DFT results

## trigonal Mg3Cd3SeTe5 (space group #156), In-on-Cd substitution (InCd) (site 2 of 3), dopant: In, 11.1%
HSEsol results
computed largest spacing between adjacent energy levels near the Fermi level: 1.190 eV
computed HOMO-LUMO gap: 0.000 eV

## CdSnPAs (space group R3m), (11-20) surface, 6.4 Å film
PET-OMAD-S (machine-learned potential) results
surface formation energy: 0.5 J m-2

## rhombohedral GeTe, (11-20) face, thickness t = 8.3 Å
DFT-PBEsol results
E_vac − E_CBM: 4.1 eV
observed: GeTe (R3m): electron affinity 4.2 eV (2e+20 carriers per cm³, from Al-Al2O3-GeTe junction, tunnelling)

## orthorhombic ordered Ga0.5Al0.5P0.5Sb0.5 (space group #17)
DFT-PBEsol results
GH: 37.23 GPa
Hill Young's modulus EH: 93.95 GPa
Hill-averaged Poisson ratio: 0.262
empirically predicted hardness HV: 5.621 GPa
vL (polycrystal): 5.201 km s⁻¹
vt (polycrystal): 2.954 km s⁻¹

## InGaAl2Sb4 (space group P1), Mg substituting for In, 1 in 4
DFT-PBEsol results
energy of substitution: 0.1 eV

## tetragonal CuZnS2 (space group #115), neutral Zn on the Cu site (ZnCu), 32-atom cell, chemical potentials of the pure elements
DFT (LDA) results
remark: doubtful: it includes the strain energy of another functional's geometry
formation energy E_f: -1.3 eV

## tetragonal Li8PNH2 (space group #82)
vdW-DF2 results
hole eff. mass (directional harmonic avg.): 1.956 m₀
GH: 22.65 GPa
Hill Young's modulus EH: 56.07 GPa
maximum zone-centre vibrational frequency of the computational cell: 912.4 cm-1
E_mix (ref. Li4NH and Li4PH, both I41/a): 25.81 meV/atom
Hill-averaged Poisson ratio: 0.238

## rhombohedral Ca2SiCO6 (space group #155), Na-on-Ca substitution (NaCa), dopant: Na, 12.5%
DFT-PBE results
computed largest spacing between adjacent energy levels near the Fermi level: 3.810 eV
computed HOMO-LUMO gap: 0.000 eV

## SrCu2Sb2 (space group Cmme), Pb substituting for Sb (5-fold site), 1 in 12
DFT-r2SCAN results
remark: doubtful
DOS within ~0.4 eV of EF: 0.290 states/eV per atom

## cubic perovskite SrTiO3
DFT-HSE06 results
computed energy band gap: 3.3 eV
observed: band gap 3.2 eV (298 K)

## SiC (space group Amm2), neutral Si vacancy (next to 3 C), under +3% of biaxial strain in the (001) plane (on the ordered crystal's own axes), 32-atom cell
DFT-PBEsol results
mean outward relaxation of the nearest neighbours around the defect: 0.255 Å
maximum atomic displacement in the host lattice: 0.391 Å

## rhombohedral TiTa2NbC4 (space group #160), (11-20) face, thickness t = 7.9 Å
DFT-PBE results
vacuum work function: 3.9 eV